First-principles data

DFT-r2SCAN gives Ni₂TaSi in P2₁ an E_f of -0.6 eV per atom.
DFT-r2SCAN predicts that a (110)-oriented K₃MoN₃ surface in Cmcm has a γ_surf of 0.6 J/m².
r²SCAN+rVV10 gives Ta4SnAs5 in P1 a volume of 19 Å³ per atom.
DFT-r2SCAN gives La₂Fe₃O₇ in P2₁ a net magnetization per magnetic atom after relaxation of the spin directions of 0.00 μB.
AFQMC on cohesion (against r²SCAN+rVV10) predicts that PNF₂ in Cmc2₁ has an AFQMC correction to the cohesive energy of -0.11 eV per atom.
DFT-r2SCAN predicts that Nb3N2 in P63/mmc has a volume of 12 Å³ per atom.
r²SCAN+U predicts that CuNiCoFeO₄ in Pbca has an E_f of -1.2 eV per atom.
r²SCAN+U+rVV10 predicts that MoBr₃ in R3̄c has a maximum spin polarization of the current over all directions of 0.00 %, a largest altermagnetic band splitting of 0.00 eV, a mean altermagnetic band splitting of 0.000 eV and an energy of the lowest non-altermagnetic order relative to the lowest altermagnetic order of -14.3 meV per magnetic atom.
r²SCAN+rVV10 predicts that V4SiAs4 in Pmmn has a crystallographic density Dx of 6.71 g/cc, an energy relative to the most stable decomposition products of 85 meV/atom, an atomization energy per atom of 4.61 eV per atom and a D(EF) of 0.32 per eV per atom.
DFT-r2SCAN predicts that HfV₂Co in R3̄m (remark: the magnetic order is undecided) has a total magnetic moment per atom of 0.2 μB/atom.
DFT-r2SCAN gives Li₂SrCr₂Se₅ in P3 a crystallographic density Dx of 4.64 g/cc, an energy relative to the most stable decomposition products of 62 meV/atom and an atomization energy per atom of 3.76 eV per atom.
DFT-r2SCAN gives Ba₃LaCuAs₄ in Pmmn (spin polarisation off) an E_f of -1.2 eV per atom.